- the reaction Ir(hfac)(CO)2* → Ir(hfac)(CO)* + CO* on Ir(211) precovered with 4.4 Al per nm², 1.82 nm² cell, hfac: hexafluoroacetylacetonate: optB88-vdW//rev-vdW-DF2 (remark: the same calculation in rev-vdW-DF2 missed its lab check on clean surfaces' barriers; it may split as it lands) activation energy from the adsorbed reactant 0.33 eV
- oxygen vacancy (V_O) close to the interface between amorphous La₂O₃ and amorphous HfO₂, d = 1.2 Å from interface 2 into a-HfO₂, first shell 3 Hf / 1 La: r2SCAN (remark: one site in one model; a metastable level in HSE06; the glass itself may hold the carrier; a lower structure may be missing; the same calculation in HSE06 missed its lab check) trap energy ET − EV for the +2/+1 transition, with respect to the a-La₂O₃ valence band 3.38 eV
- excess Co atom in non-crystalline As₂Se₃, charge state q = +1, electron chemical potential at midgap, average over the cells' most stable sites: r2SCAN (remark: not checked against measurements; a learned potential made the glass; the guest binds to a flaw of the glass in some cells) heat of solution relative to bulk Co 0.14 eV, solution energy relative to an isolated Co atom -4.49 eV
- non-crystalline Ga-Zn oxide of metal composition Ga:Zn = 1:1, O atom (bonded to 1 Ga and 2 Zn; 2.89 Å from the defect) at interstitial H (charge -1; as H on metal; nearest metals Zn at 1.6 Å, Zn at 1.6 Å, Ga at 2.7 Å, Ga at 3.0 Å and Ga at 3.4 Å): HSE06 on r2SCAN geometries (remark: such values missed their lab check; a learned potential made the glass; usually not the lowest form at this charge; includes a lasting rearrangement of the glass) ¹⁷O quadrupole coupling C_Q (eQV_zz/h) 5.23 MHz
- amorphous mixed oxide of indium, gallium and zinc in the atomic proportions 1:4:1, O atom (bonded to 1 In, 1 Ga and 1 Zn; 2.67 Å from the defect) at interstitial H (charge +1; as a hydroxyl; nearest metals Ga at 2.4 Å, Ga at 2.4 Å, Zn at 2.4 Å, Ga at 2.8 Å and Zn at 3.1 Å): r2SCAN (remark: not checked against measurements; a learned potential made the glass; without the cell's charged background, about 0.2 eV higher per unit of positive charge; with the core hole its sign may differ) initial-state ΔBE(O 1s) vs. the O mean in the defect-free film -0.15 eV, defect-induced initial-state shift in the O 1s binding energy of the same atom 0.13 eV
- wurtzite ZnO in P63mc, Ag on Zn's site, charge -1, no free-carrier scattering, 1e20 defects/cm³: r2SCAN + T-matrix and Boltzmann transport (remark: this method missed its lab check on dopants that give free carriers; the defect's scattering is probably a little low; the longest shear waves are probably too slow; rough, as an atom is too loosely held to be harmonic) avg. phonon-defect relaxation rate 1/τ_def (f = 0.5 THz) 0.18 ns⁻¹, avg. phonon-defect relaxation rate 1/τ_def (f = 1 THz) 13 ns⁻¹
- amorphous In₂O₃, O atom (bonded to 3 In; 3.26 Å from the defect) at interstitial H (charge -1; as H on metal; nearest metals In at 1.8 Å, In at 2.0 Å, In at 2.9 Å, In at 3.1 Å and In at 3.1 Å): HSE06 on r2SCAN geometries (remark: such values missed their lab check; a learned potential made the glass; usually not the lowest form at this charge; includes a lasting rearrangement of the glass) ¹⁷O quadrupole coupling C_Q (eQV_zz/h) 4.02 MHz
- polar orthorhombic (Pca21) ZrO2 with Zn on 3.12% of the cation sites and compensating vacancies on 1.56% of the O sites, (001) film at 0% biaxial strain, one quasi-random Zr31ZnO63 cell, uniform polarization reversal through the tetragonal structure: r2SCAN+rVV10 mean anion displacement relative to the cations 0.536 Å, average dynamical charge per anion along the switching path -1.97 e
- amorphous GeSe2, reaction Ge-Se + H2S → Ge-SH + H-Se of one molecule with one Ge-Se bond, at one 2.39 Å bond picked as typical, with the attacked Ge bonded to 4 Se, and the leaving Se to 1 Se and 1 Ge at an angle of 102° to the bond: r2SCAN+rVV10 (remark: this method missed its lab check on reaction energies; a learned potential made the glass; includes a lasting rearrangement of the glass) energy of the product minus that of the free molecule plus the empty glass 0.49 eV
- a-HfAl₂O₅, one triplet O2 molecule, most stable location in one simulation box, center-to-nearest-atom distance in undisturbed glass: 1.35 Å, shortest contact: O···Al 2.11 Å: PBE0-D3(BJ) on r2SCAN+rVV10 geometries (remark: not checked against measurements; a learned potential made the glass; bonds of the glass change; the search can miss sites where the gas takes an electron or reacts) insertion energy (from the gas phase, negative when bound) 1.70 eV
- ruthenium aluminide (RuAl) in Pm3̄m, cubic, iodine diffusing interstitially, I kicks out a host Al in its rest configuration, highest-energy saddle point for 3D diffusion, 4×Ru and 4×Al around I, displaced host Ru: r2SCAN (remark: rough, from a coarse k-mesh) relaxation volume 37.6 Å3
- gas-phase dissociative electron attachment e⁻ + Co(acac)(C2H4) → Co(C2H4)⁻ + acac, acac: acetylacetonato: PBE0-D3(BJ)//ωB97X-D3(BJ) (remark: not checked against measurements; a ground state's spin is unsure) Eth (thermochemical, 0 K) 4.22 eV
- the reaction Ni(Me-amd)* → Ni(CH3NC(CH3)NCH2)* + H* on Al-terminated NiAl(100), Me-amd: N,N'-dimethylacetamidinate: rev-vdW-DF2 (remark: this method missed its lab check; the barrier may be too low, as DFT didn't follow the whole path) activation energy from the adsorbed reactant 0.59 eV
- corundum (alumina), Cl_{O}-Ga_{Al}, charge +1, atom: Cl with 3 Al at 2.13 to 2.25 Å, 1 Ga at 2.30 Å and 7 O at 2.68 to 2.75 Å, part of the defect: r2SCAN ΔSCF (remark: such values missed their lab check, which had only other elements) Cl 2p BE shift referenced to the chlorine-on-oxygen defect with charge +1 -0.10 eV, initial-state Cl 2p binding-energy shift with respect to the Cl_O defect with charge +1 -0.02 eV, core-hole screening contribution to the Cl 2p binding-energy shift with respect to substitutional Cl_O with charge +1 -0.08 eV
- Al₂O₃-on-silicon system with (001) substrate orientation, O atom (bonded to 2 Si at 1.74 to 1.75 Å and 1 Al at 2.05 Å; 3.2 Å from the defect's centre; 0.1 Å into the amorphous Al2O3 from the interface) at an O vacancy (charge +2; 2.8 Å into the amorphous Al2O3 from the interface) in a stack: PBEsol ΔSCF on HSE06 geometries (remark: atoms' shifts narrowly missed their lab check; one small model of the interface; includes a wider rearrangement of the stack) screening part of the defect-induced O 1s core-level shift (same atom, with vs. without the defect) -0.09 eV
- gaseous AsH2(hmds)⁺, doublet, cation of: (bis(trimethylsilyl)amino)arsine: ωB97X-D3(BJ) arsenic–hydrogen distance (centre to ligand) 1.506 Å, d(As–N) 1.778 Å, H–As–H valence angle 102 deg, min ∠H-As-N 103 deg, θ_max(H–As–N) 104 deg
- shorted capacitor of polar (Pca21) Hf0.5Zr0.5O2 (001) on Ti-ended TiN(111) and under Mo(110), 8 cation planes thick, ordered alloy, rock-salt TiN and bcc Mo strained to fit the film, abrupt single-domain model, polarization counted from cubic fluorite, at the bottom electrode: PBEsol on r2SCAN+rVV10 geometries (remark: the same calculation in r2SCAN+rVV10 missed its lab check; includes any change in the interface's bonding) Φn(P away from electrode) − Φn(P toward electrode) 0.54 eV
- bare Rh(111) slab, C atom (in CH3S; bonded to 3 H and S) of reacted MeSH (split into CH3S (on Rh) and H (on Rh)), surface coverage 1.01 nm⁻²: r2SCAN ΔSCF on r2SCAN+rVV10 geometries (remark: not checked against measurements; other products may be lower) core-level C 1s binding-energy shift (relative to C bonded to 3 H and S in gaseous MeSH, after adding the adsorbate-free surface's work function) -1.52 eV, initial-state part of the C 1s shift (relative to C bonded to 3 H and S in gaseous MeSH, after adding the adsorbate-free surface's work function) 1.41 eV, final-state (screening) part of the C 1s shift (relative to C bonded to 3 H and S in gaseous MeSH, after adding the adsorbate-free surface's work function) -2.93 eV
- clean hexagonal La₂O₃(0001), ordered monolayer of the sulfonic acid C8H18O3S (R-SO3H → RSO3* + H*, R = octyl, H* on a surface anion): r2SCAN+rVV10 on rev-vdW-DF2 geometries (remark: not checked against measurements; a small difference, which magnifies errors; at one density or more, includes a rearrangement of the surface) ΔE_rxn per additional molecule for a coverage change from 2.99 to 3.74 nm⁻² (exothermic if negative) -3.4 eV, ΔE_rxn per additional molecule for a coverage change from 3.74 to 4.99 nm⁻² (exothermic if negative) -0.9 eV
- dangling bond of Si3≡Si• type near the Si(001)/HfO₂ interface, 0.7 Å into the Si from interface 2, the lower (001) face of Si against HfO2, total charge 0, reaction: Si-H + NH3 → Si-NH2 + H2: RPBE (remark: one path at one site in one model; an end point may not be fully relaxed; the products have a lower arrangement; not checked against measurements) reaction energy 0.00 eV
- Al(111)/wz-AlN(0001)/Al(111) heterostructure under short-circuit conditions, 8 cation planes thick, fcc Al strained to fit the film, abrupt single-domain model, polarized from bottom to top, with one N vacancy in the outermost layer at the top interface, one per 58 Å², neutral cell: PBEsol on r2SCAN+rVV10 geometries (remark: not checked against measurements; an electrode reconstructed) defect formation energy of the vacancy (chemical potential from N₂ at 0 K, no correction applied) 3.93 eV
- InAs (110) surface, otherwise clean, reaction Ga(CH3)2* → GaCH3* + CH3* (decomposition of an adsorbed fragment; the group's CH3 moves to a surface In atom that is bonded to its site, and its Ga atom bonds to a surface As atom that is two bonds from its site) at two bonded surface atoms (In-CH3 and As-Ga(CH3)2), periodic surface cell, 1.57 nm²: rev-vdW-DF2//r2SCAN+rVV10 (remark: not checked against measurements) energy of the products relative to the reactants 0.52 eV, ΔE_rxn, product at the best site found 0.20 eV
- product complex of the gas-phase ligand exchange MoCp2Cl2 + BH3 → MoHCp2Cl + BH2Cl, spin singlet: ωB97X-D3(BJ) B–Cl distance (bond formed in the reaction) 1.85 Å, B-Cl Mayer bond order (bond formed by the reaction) 1.01
- CF4 adsorbed on hydroxylated monoclinic HfO2(001), with 7.6 bridging OH per nm², coverage 0.95 per nm², intact: r2SCAN+rVV10 (remark: not checked against measurements) adsorption energy E_ads (negative = exothermic) -0.32 eV